{"compound": "clean GaAs(110) surface", "system": "surface Ga atom (bonded to 2 As, and to 2 F of the adsorbate; 0.5 Å below the adsorbate-free surface's top heavy atom) beside reacted ClF3 (split into Cl (on As), F (on As) and 2 × F (on Ga)), 0.74 nm⁻² coverage", "method": "PBEsol ΔSCF on r²SCAN+rVV10 geometries", "remark": "its lab check passed, but had no case like this; other products may be lower", "XPS chemical shift of Ga 2p3/2 from the substrate component [eV]": 0.39}
{"compound": "clean GaN(10-10) surface", "system": "surface Ga atom (bonded to 3 N, and to C of the adsorbate; level with the adsorbate-free surface's top heavy atom; one of 2 alike) beside intact adsorbed MgCp2, 1.01 nm⁻² coverage", "method": "PBEsol ΔSCF on r²SCAN+rVV10 geometries", "remark": "its lab check passed, but had no case like this; partly dissociated, with a bond stretched by over 18%", "XPS chemical shift of Ga 2p3/2 from the substrate component [eV]": 0.15}
{"compound": "pristine β-Ga2O3(010)", "system": "surface Ga atom (bonded to H and 3 O; level with the adsorbate-free surface's top heavy atom) beside reacted SiH(NMe2)3 (split into C4H12N2Si (on Ga and O), H (on Ga) and C2H6N (on Ga)), 0.73 nm⁻² coverage", "method": "HSE06 ΔSCF on r²SCAN+rVV10 geometries", "remark": "its lab check passed, but had no case like this; the surface is metastable, as it has a lower form; other products may be lower", "XPS chemical shift of Ga 2p3/2 from the substrate component [eV]": -1.05}